r²SCAN+D3(BJ)+SOC predicts that Zn6Te5S (Cm, No. 8) (-1% biaxial strain in the (001) plane) has a calculated band gap of 1.16 eV.
r2SCAN gives Au2Ni4In2BC (I4/mmm) a density of states within about 0.2 eV of the Fermi level of 0.388 states/eV per atom.
HISS predicts that InGa3Al4As8 (R3m, No. 160) (on the lattice of InGa3Al4P8) has a calculated band gap of 1.64 eV.
evGW@r²SCAN gives MgS2 (Pa-3, No. 205) (+2% biaxial strain in the (001) plane) a calculated smallest direct gap of 4.849 eV.
LDA predicts that HfTiAl2 (P4/mmm, No. 123) (remark: without LO-TO splitting) has a highest zone-center phonon of 315 cm⁻¹.
HSE06 predicts that Ti2ZnSn (I-4m2, No. 119) has a lowest optical phonon at the zone centre (negative if imaginary) of 120.1 cm⁻¹.
HSE06+D3(BJ) predicts that Te4Sb3AsI4 (Cm) has a calculated band gap of 1.23 eV.
r2SCAN gives FrYO2 (P6_3/mmc, No. 194) (remark: without LO-TO splitting) a highest zone-center phonon of 487 cm⁻¹.
When unstrained SiC (4H, P63mc) is measured, the electron mobility is 1000 cm²/(V s) (bulk mobility). When unstrained SiC (phase not stated) is measured, the hole mobility is 40 cm²/(V s) (300 K, drift mobility, highest value obtained). PBEsol on HSE06 bands with spin–orbit coupling predicts that 2H-carborundum (P6_3mc, No. 186) (+1.2% uniaxial strain along [1-100]) (remark: doubtful) has an electron mobility at 300 K (along the stress) of 1369 cm²/(V s) and a hole mobility at 300 K (along the stress) of 109.3 cm²/(V s).
HSE03 gives Sn2GeSe2S (Cm, No. 8) a calculated band gap of 0.32 eV.
PBEsol gives GeSi3 (P-4m2, No. 115) (+2.4% uniaxial strain along [100]) an energy relative to the unstrained cell of 5.404 meV/atom and a uniaxial stress, positive in tension of 3.462 GPa.
HSE06 gives Rb2SnH6 (P-3m1, No. 164) (remark: without LO-TO splitting) a highest zone-center phonon of 1598 cm⁻¹.
M06 gives lanthanum indium oxide (P6_3/mmc, No. 194) (+1.2% biaxial strain in the (0001) plane) a calculated smallest direct gap of 4.251 eV.
r2SCAN gives Au4Ni3 (I4/mmm, No. 139) a lowest optical phonon at the zone centre (negative if imaginary) of 41.21 cm⁻¹.
PBEsol predicts that InGaAl3Sb5 (Imm2, No. 44) (remark: doubtful) has a static dielectric constant of 15.7.
GW (G₀W₀@HSE06) predicts that CdMnSe2 (Pmm2, No. 25) (remark: not the ground state) has a calculated band gap of 1.50 eV.